DFT results

atomic O adsorbed on Mo(110) precovered with 2.3 acac per nm², 1.75 nm² cell, acac: acetylacetonate by rev-vdW-DF2 (remark: the layer has a lower arrangement that the search missed) → d_min(O–Mo), adsorbate O to surface Mo 2.04 Å